Calculations on HgSnMgPbTe4 [P2/m, no. 10] with PBEsol (remark: doubtful: the cell and its end members may not have kept one structure) yield an energy of mixing from PbSn2HgTe4 and PbMg2HgTe4 in the P2/m structure of 13.81 meV/atom.